Computed values

An In-site vacancy paired with Mo at the In position in c-indium sesquioxide (charge +1, spin 1/2, on the In site with 6 O at a mean 2.18 Å and the In site with 6 O at a mean 2.19 Å, about C1 symmetry, nucleus: In with 6 O at 2.11 to 2.27 Å, 2.22 Å from the atom with the most spin) was studied in HSE06 hybrid DFT (remark: this charge is never the stable one; the isotropic part lacks core polarization), where its principal ¹¹⁵In hyperfine coupling constant of smallest magnitude equals -69.8 MHz, its ¹¹⁵In A-tensor principal component (middle in magnitude) equals -71.4 MHz and its largest-magnitude principal component of the indium-115 hyperfine interaction equals -78.3 MHz.
Within HSE06 hybrid DFT, Au on In's site in zinc-blende InP [F-43m] (charge +1, spin 3/2, about Td symmetry, nucleus: In with 4 P at 2.55 to 2.59 Å, 4.14 Å from the atom with the most spin, mean of 12 alike) (remark: the ground state is unsure; the isotropic part lacks core polarization) is found to have a principal ¹¹⁵In hyperfine coupling constant of smallest magnitude of -13.9 MHz, a ¹¹⁵In A-tensor principal component (middle in magnitude) of -22.9 MHz and a largest-magnitude principal component of the indium-115 hyperfine interaction of -23.5 MHz.